Tl2Ra2O5 (space group Cc); r2SCAN meta-GGA; net magnetic moment 0.0 μB per atom
cubic AlZnIrTi (space group F-43m); r2SCAN meta-GGA; volume 14 Å³ per atom
monoclinic MgCu3Br5 (space group Cm); r2SCAN+rVV10; density 4.58 g/cm³; cohesive energy 3.10 eV/atom
trigonal ordered SrSb0.5As0.5 (space group P31m); r2SCAN meta-GGA; volume 34 Å³ per atom
double perovskite VLa2LiO6; DFT (PBE); calculated band gap 1.7 eV
orthorhombic ZrCuNaSe3 (space group Pnma); r2SCAN meta-GGA; volume 23 Å³ per atom
MgInBr3 (space group Pnma); r2SCAN+rVV10; net magnetic moment 0.0 μB per atom
UFe2B6 (space group Immm); r2SCAN meta-GGA; formation energy -0.4 eV per atom